- cubic CaTiO3 (Pm-3m): HSE06 calculated band gap E_g 3.43 eV; vs observed: CaTiO3 (Pnma): band gap = 3.5 eV (approximate value)
- HgMo3Se6 (P-6m2): r2SCAN+rVV10 calculated density 7.48 g/cc, energy above the lowest-energy combination of other phases 7 meV per atom, cohesion energy 4.17 eV per atom